Computed values

Cu3AgO2 (R-3m)
functional: RPBE
remark: doubtful: it includes the strain energy of another functional's geometry
excess enthalpy over a mechanical mixture of Pn$\bar{3}$m Cu$_{2}$O and Pn$\bar{3}$m Ag$_{2}$O: -6.070 meV/atom